Simulation summary

Crystal, Symmetry, Case, Method, Remark, Result
amorphous InGaO_x (In/Ga = 2/1), -, "In atom (bonded to 7 O at 2.15 to 2.60 Å), quenched sample no. 5, free of defects", LAK on r2SCAN geometries, "such values missed their lab check, which had only other elements; a learned potential made the glass", C_Q(¹¹⁵In) 204 MHz
amorphous SiO2 film on a β-Ga2O3(001) substrate, -, O atom (bonded to 1 Si at 1.62 Å and 1 Ga at 1.82 Å with an angle of 130°; 0.5 Å into the amorphous SiO2 from the interface) in a stack, r2SCAN ΔSCF on HSE06 geometries, atoms' shifts narrowly missed their lab check; one small model of the interface; includes this model's interface dipole, O 1s binding energy shift with respect to the average peak position within the β-Ga2O3 -0.36 eV
ferroelectric o-phase (Pca21) Hf0.5Zr0.5O2 (001) layer between two grounded Ti-terminated TiC (111) contacts, -, "8 cation planes thick, ordered alloy, rock-salt TiC strained to fit the film, abrupt single-domain model, polarization counted from cubic fluorite, polarized from bottom to top, with one O moved from the film's outermost layer into the electrode at the bottom interface, one per 79 Å², neutral cell", LDA on r2SCAN+rVV10 geometries, the same calculation in r2SCAN+rVV10 missed its lab check; an electrode reconstructed; the defect may be spread over several sites; the film became distorted at an interface, O transfer energy from the film into the electrode 0.98 eV
N2OSi2, Cmc2_1, "sinoite structure, c < b < a convention, loaded in tension along [100], lateral stresses free to relax", HSE06 on r2SCAN geometries, past the first instability in r2SCAN; on a coarse k-mesh that may miss the band edges, energy gap Eg at the strain of maximum r2SCAN stress 1.76 eV
amorphous Ga2O3, -, "O atom (bonded to 2 Ga; 3.31 Å from the defect) at an O vacancy holding one H (charge -1; as H on metal; the missing O was bonded to 3 Ga; nearest metals Ga at 1.4 Å, Ga at 1.7 Å, Ga at 2.1 Å, Ga at 3.1 Å and Ga at 3.5 Å)", HSE06 on r2SCAN geometries, such values missed their lab check; a learned potential made the glass; metals trap two of the electrons, C_Q(¹⁷O) -5.03 MHz
RuCl2(CO)3 on the (0001) surface of ruthenium precovered with 7.9 CO species per nm², -, slab cell with a surface area of 1.02 nm², r2SCAN+rVV10//rev-vdW-DF2, the same calculation in rev-vdW-DF2 missed its lab check on clean surfaces, "adsorption energy, with more negative values meaning stronger binding -3.21 eV"
reaction Ir(MeCp)(cod)* + O* → Ir(cyclo[C(CH2)CHCHCHCH])(cod)* + OH* on Ir(111) precovered with 5.0 O per nm², -, "1.61 nm² cell, cod: 1,5-cyclooctadiene", RPBE//rev-vdW-DF2, -, E_act vs. separately adsorbed reactants 1.37 eV
fluorite CaF2, -, "(H_{i} + Va_{F}) complex, charge 0, Td symmetry, local vibrational mode: the only one, 3-fold degenerate", r2SCAN meta-GGA, the H fills the vacancy, fraction of the mode's kinetic energy localized on the defect's H atom 0.98
ruthenium at the coincidence interface joining Rh(111) to bcc Ta(110), -, "most stable site, one solute atom per 0.75 nm², matched at 6:5 surface cells, rotated by 19.5°, Ta strained by -0.4% and -2.4%", r2SCAN meta-GGA, "an idealized interface, with no sites tried inside the Ta", shortest Ru-Rh distance from the solute 2.64 Å; Bader charge of the ruthenium solute 0.23 e; Voronoi volume of the Ru solute 13.6 Å³
4H-CSi, -, "(F_{i} + S_{C}) complex, 4H polytype, charge +1, Cs symmetry, atom: the defect's F, with 3 Si, 1 S and 5 C as neighbours", r2SCAN meta-GGA, further local modes may be missing, "largest wavenumber from the one-atom partial Hessian (rest of the lattice frozen) 450 cm⁻¹; ν̃_E (intermediate-stiffness axis, all other atoms fixed) 447 cm⁻¹; Einstein wavenumber along the softest principal axis (all other atoms fixed) 441 cm⁻¹"
N adatom on Rh(111) at an hfac precoverage of 1.3×10¹⁴ cm⁻², -, "1.57 nm² cell, hfac: hexafluoroacetylacetonate", rev-vdW-DF2, this method missed its lab check on clean surfaces, formation energy relative to NH3(g) and H2(g) 0.39 eV
amorphous In-Zn oxide (In:Zn = 1:5), -, "O atom (neighbours Zn at 1.99 Å (which has 4 O), Zn at 2.01 Å (3 O), Zn at 2.02 Å (4 O), In at 2.19 Å (5 O); 2.57 Å from the defect) at an O vacancy with one H 3.3 Å away (charge 0; as H on metal; the missing O was bonded to 4 Zn; the metals nearest to the vacant site are In at 1.8 Å, Zn at 2.0 Å, Zn at 2.1 Å, In at 2.5 Å and Zn at 3.4 Å)", HSE06 on r2SCAN geometries, a learned potential made the glass; it may ionize in a larger cell; this form is never the stable one in HSE06, s-like net spin within the atom's PAW radius 0.009 electrons; on-site p spin magnetisation within the PAW radius 0.053 electrons
"CO adsorbate on delta-Ni2Si(100) indexed with b < a < c, Ni termination, precovered with Si at 15.3 nm⁻²", -, slab cell with a surface area of 1.05 nm², rev-vdW-DF2, the surface itself rearranges, "d(C_ads–Si_surf), shortest 1.84 Å; d(O_ads–Si_surf), shortest 1.75 Å; C–O bond length in the adsorbate 1.34 Å"
hexagonal La2O3, P-3m1, "F on O's site, on the O site with 6 La neighbours at a mean 2.73 Å, net spin 0 μB at charge +1 and 1 μB at charge 0", r2SCAN meta-GGA, the host itself traps this carrier about as well; this method missed its lab check, (+1/0) level relative to the valence band maximum 4.20 eV; donor ionization energy (+1/0) 0.02 eV
gas-phase reaction Ge(iPr-amd)2 → Ge(iPr-amd) + iPr-amd, -, "iPr-amd: N,N'-diisopropylacetamidinato", a collision-limit estimate on r2SCAN-D4//PBE0-D3(BJ), not checked against measurements, log10 of the upper limit to the high-pressure-limit rate constant (s⁻¹) at 300 °C -2.3; log10 of the upper limit to the high-pressure-limit rate constant (s⁻¹) at 400 °C 1.3
amorphous In-Ga-Zn-O (In:Ga:Zn = 1:1:2), -, "Ga atom (bonded to 4 O; 3.63 Å from the defect) at an O vacancy (charge +2; the missing O was bonded to 4 Zn; nearest metals Zn at 2.2 Å, Zn at 2.5 Å, Zn at 2.6 Å, Ga at 3.3 Å and Ga at 3.6 Å)", HSE06 on r2SCAN geometries, such values missed their lab check; a learned potential made the glass, quadrupole interaction constant C_Q of the ⁷¹Ga nucleus 8.8 MHz